Calculated properties

At the PBEsol ΔSCF on HSE06 geometries level, a C atom (bonded to 1 H at 1.11 Å and 3 Si at 1.82 to 1.86 Å; bonded to the added H; 1.4 Å into the 4H-SiC from the interface at the Si face (0001) of 4H-SiC) at a regular C-C bond with added H (charge 0; spin moment 1 μB; 1.0 Å into the 4H-SiC from the interface at the Si face (0001) of 4H-SiC) in a stack of SiO2/4H-SiC stack with (0001) and (000-1) interfaces (model 4) (remark: atoms' shifts narrowly missed their lab check; one small model of the interface; the passivant doesn't stay bonded at the defect; the named bond stays whole, and another breaks) shows an initial-state part of the C 1s shift (relative to the same atom without the defect) of -1.18 eV and a final-state (screening) part of the C 1s shift (relative to the same atom without the defect) of 0.20 eV. At the r2SCAN ΔSCF on r2SCAN+rVV10 geometries level, a C atom (in C5H9O2; bonded to 2 O and C) of reacted tBuCOOH (split into C5H9O2 (on Hf) and H (on O)) on amorphous HfO2 with 6.7 OH per nm² (coverage 0.84 per nm²) (remark: not checked against measurements; one small patch, and a learned potential made the glass; other products may be lower) shows an initial-state part of the C 1s shift (relative to C bonded to 2 O and C in gaseous tBuCOOH) of -0.16 eV. At the r2SCAN ΔSCF on r2SCAN+rVV10 geometries level, a C atom (in C4H13AlN; bonded to 2 H, N and C) of reacted AlH3(NEtMe2) (split into C4H13AlN (on Cu) and H (on Cu)) on pristine copper (111) substrate (coverage 1.14 per nm²) (remark: not checked against measurements; other products may be lower) shows an initial-state part of the C 1s shift (relative to C bonded to 2 H, N and C in gaseous AlH3(NEtMe2), after adding the adsorbate-free surface's work function) of 1.13 eV. According to r2SCAN ΔSCF on r2SCAN+rVV10 geometries, a C atom (in C3H7Si; bonded to 3 H and C) of reacted Si(nPr)Cl3 (split into C3H7Si (on Mo) and 3 × Cl (on Mo)) on pristine molybdenum (110) substrate (coverage 0.89 per nm²) (remark: not checked against measurements; other products may be lower) has an initial-state part of the C 1s shift (relative to C bonded to 3 H and C in gaseous Si(nPr)Cl3, after adding the adsorbate-free surface's work function) of 0.06 eV. At the r2SCAN ΔSCF on r2SCAN+rVV10 geometries level, a C atom (in C10H14IrO4; bonded to O and 2 C; one of 4 alike) of the adsorbed product of the step Si-H* + Ir(acac)3 → Si-Ir(acac)2* + Hacac on H-terminated Si(100)-(2×1) (one H per dimer atom) (coverage 0.85 per nm²) (remark: not checked against measurements; the product may have lower forms) shows an initial-state part of the C 1s shift (relative to C bonded to O and 2 C in gaseous Ir(acac)3) of 1.11 eV. At the r2SCAN ΔSCF level, the hydrogen–carbon complex (H_i–C_O) in α-Al2O3 (charge -1, atom: C with 1 H at 1.08 Å and 4 Al at 1.88 to 1.97 Å, part of the defect) (remark: such values missed their lab check) shows an initial-state part of the C 1s shift (relative to C on Al's site at charge +1) of -11.66 eV. According to r2SCAN ΔSCF on r2SCAN+rVV10 geometries, a C atom (in C4H10AlO; bonded to 3 H and Al) of reacted AlMe2(OiPr) (split into C4H10AlO (on Al and Ru) and CH3 (on Ru)) on bare RuAl(110) (coverage 1.00 per nm²) (remark: not checked against measurements; other products may be lower) has an initial-state part of the C 1s shift (relative to C bonded to 3 H and Al in gaseous AlMe2(OiPr), after adding the adsorbate-free surface's work function) of 0.60 eV. According to r2SCAN ΔSCF on r2SCAN+rVV10 geometries, a C atom (bonded to 3 H and Si; one of 2 alike) of intact adsorbed SiMe2(NMe2)2 on bare, unpassivated (100) TiN (coverage 0.86 per nm²) (remark: not checked against measurements) has an initial-state part of the C 1s shift (relative to C bonded to 3 H and Si in gaseous SiMe2(NMe2)2, after adding the adsorbate-free surface's work function) of 1.11 eV. According to r2SCAN ΔSCF on r2SCAN+rVV10 geometries, a C atom (bonded to 2 O and C) of intact adsorbed acetic acid on dried amorphous SiO2, with strained, exposed Si and 1.4 free OH per nm² (coverage 0.69 per nm²) (remark: not checked against measurements; one small patch, and a learned potential made the glass; the surface is metastable, as it has a lower form; at best metastable, as a reacted form is lower) has an initial-state part of the C 1s shift (relative to C bonded to 2 O and C in gaseous AcOH) of 2.48 eV. According to r2SCAN ΔSCF on r2SCAN+rVV10 geometries, a C atom (bonded to 3 H and Hf) of intact adsorbed HfCp2Me2 on Ru(0001), with a quarter layer of O in hcp hollows (2×2) (coverage 0.99 per nm²) (remark: not checked against measurements; at best metastable, as a reacted form is lower) has an initial-state part of the C 1s shift (relative to C bonded to 3 H and Hf in gaseous HfCp2Me2, after adding the adsorbate-free surface's work function) of 1.73 eV. At the r2SCAN ΔSCF on r2SCAN+rVV10 geometries level, a C atom (bonded to 3 H and C) of intact adsorbed EtSH on 0.25 ML O(fcc)/Ir(111)-(2×2) (coverage 0.98 per nm²) (remark: not checked against measurements) shows an initial-state part of the C 1s shift (relative to C bonded to 3 H and C in gaseous EtSH, after adding the adsorbate-free surface's work function) of 1.45 eV. According to r2SCAN ΔSCF on r2SCAN+rVV10 geometries, a C atom (in C6MoO6; bonded to O and Mo, and to N of the surface) of reacted Mo(CO)6 (turned into C6H2MoNO6 (with NH2 from the slab, on Si)) on a-Si3N4 with 4.3 NH2 sites and 4.3 NH sites per nm² of surface (coverage 0.86 per nm²) (remark: not checked against measurements; one small patch, and a learned potential made the glass; the surface is metastable, as it has a lower form; other products may be lower) has an initial-state part of the C 1s shift (relative to C bonded to O and Mo in gaseous hexacarbonylmolybdenum) of -1.02 eV. According to r2SCAN ΔSCF on r2SCAN+rVV10 geometries, a C atom (bonded to 2 O, and to O of the surface) of intact adsorbed CO2 on clean surface of InGaZnO4 in the amorphous phase (coverage 0.86 per nm²) (remark: not checked against measurements; one small patch, and a learned potential made the glass; a bond of the surface opens) has an initial-state part of the C 1s shift (relative to C bonded to 2 O in gaseous CO2) of 0.96 eV. According to r2SCAN ΔSCF on r2SCAN+rVV10 geometries, a C atom (bonded to 3 H and Si; one of 3 alike) of intact adsorbed SiMe3(NMe2) on pristine aluminum (111) substrate (coverage 0.91 per nm²) (remark: not checked against measurements) has an initial-state part of the C 1s shift (relative to C bonded to 3 H and Si in gaseous SiMe3(NMe2), after adding the adsorbate-free surface's work function) of 1.24 eV. According to r2SCAN ΔSCF on r2SCAN+rVV10 geometries, a C atom (bonded to 3 H and C) of intact adsorbed EtOH on bare CoSi2(111), ending in a Si-Co-Si trilayer (coverage 0.91 per nm²) (remark: not checked against measurements) has an initial-state part of the C 1s shift (relative to C bonded to 3 H and C in gaseous EtOH, after adding the adsorbate-free surface's work function) of 1.94 eV. At the r2SCAN ΔSCF on r2SCAN+rVV10 geometries level, a C atom (in CH3O3S; bonded to 3 H and S) of the adsorbed product of the step OH* + MeSO3H → O3SMe* + H2O on hydroxyl-covered hexagonal La2O3(0001) bearing 10.0 OH groups per square nanometer (coverage 0.83 per nm²) (remark: not checked against measurements; one of several forms of this termination; the surface is metastable, as it has a lower form; the product may have lower forms) shows an initial-state part of the C 1s shift (relative to C bonded to 3 H and S in gaseous MeSO3H) of -0.79 eV. At the r2SCAN ΔSCF level, B on C's site next to interstitial H in C [Fd-3m] (charge 0, atom: C with 1 H at 1.13 Å, 3 C at 1.52 to 1.53 Å and 1 B at 1.87 Å, 1.1 Å from the defect) (remark: such values missed their lab check) shows an initial-state part of the C 1s shift (relative to the perfect crystal) of 0.46 eV and a final-state (screening) part of the C 1s shift (relative to the perfect crystal) of -0.14 eV. According to r2SCAN ΔSCF on r2SCAN+rVV10 geometries, a C atom (bonded to 3 H and Si) of intact adsorbed SiMe2(NMe2)2 on clean, distorted cubic TaN(100) surface (coverage 0.65 per nm²) (remark: not checked against measurements; the thin slab distorts; the surface is metastable, as it has a lower form; partly dissociated, with a bond stretched by over 18%; the slab is probably too thin, so it may be 0.4 eV off) has an initial-state part of the C 1s shift (relative to C bonded to 3 H and Si in gaseous SiMe2(NMe2)2, after adding the adsorbate-free surface's work function) of 0.79 eV. At the r2SCAN ΔSCF on r2SCAN+rVV10 geometries level, a C atom (in C4F4; bonded to 2 C, and to Zr of the surface) of reacted hexafluorobutadiene (split into C4F4 (on O and Zr) and 2 × F (on Zr)) on clean monoclinic ZrO2(-111) surface (coverage 0.75 per nm²) (remark: not checked against measurements; other products may be lower) shows an initial-state part of the C 1s shift (relative to C bonded to 2 C and F in gaseous C4F6) of -2.69 eV. According to r2SCAN ΔSCF on r2SCAN+rVV10 geometries, a C atom (bonded to 3 H and N; one of 6 alike) of intact adsorbed SiH(NMe2)3 on bare Pnma-NiSi(010) (shortest cell edge along b) (coverage 0.89 per nm²) (remark: not checked against measurements; the thin slab distorts; the surface is metastable, as it has a lower form; at best metastable, as a reacted form is lower) has an initial-state part of the C 1s shift (relative to C bonded to 3 H and N in gaseous SiH(NMe2)3, after adding the adsorbate-free surface's work function) of 1.47 eV. According to r2SCAN ΔSCF on r2SCAN+rVV10 geometries, a C atom (in CH3In; bonded to 3 H and In) of reacted InMe3 (split into CH3In (on Co) and 2 × CH3 (on Co)) on pristine cobalt (0001) substrate (coverage 1.19 per nm²) (remark: not checked against measurements; other products may be lower) has an initial-state part of the C 1s shift (relative to C bonded to 3 H and In in gaseous InMe3, after adding the adsorbate-free surface's work function) of 1.67 eV. At the r2SCAN ΔSCF on r2SCAN+rVV10 geometries level, a C atom (in C2H5Zn; bonded to 3 H and C) of reacted ZnEt2 (split into C2H5Zn (on W) and C2H5 (on W)) on pristine tungsten (110) substrate (coverage 0.88 per nm²) (remark: not checked against measurements; other products may be lower) shows an initial-state part of the C 1s shift (relative to C bonded to 3 H and C in gaseous ZnEt2, after adding the adsorbate-free surface's work function) of 0.64 eV. At the PBEsol ΔSCF on HSE06 geometries level, a C atom (bonded to 3 Si at 1.87 to 1.90 Å and 1 Al at 1.99 Å; 3.0 Å from the defect's centre; 0.8 Å into the 4H-SiC from the interface at the C face (000-1) of 4H-SiC) at a C dangling bond (backed by three Si) (charge 0; spin moment 1 μB; 1.1 Å into the 4H-SiC from the interface at the C face (000-1) of 4H-SiC) in a stack of Al2O3 on (0001) 4H-SiC (remark: atoms' shifts narrowly missed their lab check; one small model of the interface) shows an initial-state part of the C 1s shift (relative to the same atom without the defect) of -0.02 eV and a final-state (screening) part of the C 1s shift (relative to the same atom without the defect) of -0.03 eV.